Calculated properties

GGA-PBEsol gives BaAu2ZnIn intermetallic [I-4m2] a D(E) averaged from about 0.2 eV below to about 0.2 eV above E_F of 0.540 states/eV per atom.